{"formula": "O5 Ru1 W1", "sg": "#15", "xc": "r²SCAN", "mean Ru-site bond distance (CN = 5) [Å]": 2.007}